Simulation summary

Compound, Symmetry, Case, Theory, Remark, Total magnetic moment per atom [Bohr magnetons per atom]
Li2MnV3O8, R3m, at 2 GPa, PW91, -, 0.57
Ge3MnS2Se2, Imm2, -1.5% biaxial strain in the (001) plane, DFT-PBE, -, 0.62
Fe2MnNi5Pd4, Pmm2, +2.4% biaxial strain in the (100) plane, DFT-r2SCAN, -, 1.26
Sr2ScReO6, Fm-3m, +1.5% biaxial strain in the (001) plane, optB86b-vdW, doubtful, 0.08
Al5CoNi3Ru, Amm2, -3% uniaxial strain along [010], DFT (LDA), -, 0.00
Co4PtNi2Al, R-3m, -, WC, -, 0.84
Cd2CrPt2Ru, R3m, -, DFT-PBE, doubtful, 0.34
Cs2F6MoNa, Fm-3m, -, DFT-HSE06, -, 0.30
tetragonal As2BaFe2, I4/mmm, -, DFT-r2SCAN, -, 0.00
HfNbO8Ti2, Cmmm, -, DFT-r2SCAN, -, 0.08
Fe3Co2Pt, Imma, "+1% biaxial strain in the (001) plane, other dimensions held", DFT-PBE, -, 2.05
FeO4Ta, P2/c, -, DFT (LDA), -, 0.83
ordered Na0.5Li0.5Ti2O4, F-43m, -, RPBE, -, 0.06
Co2CrSb2Ti, R3m, "+1.5% uniaxial strain along [11-20], other dimensions held", vdW-DF, -, 0.33
AlFe2O6Sb, R3, -, DFT-PBEsol, -, 0.00
SSe3SnV, -, "free-standing 2D crystal, -1.6% biaxial strain in its plane", DFT-PBE, -, 0.15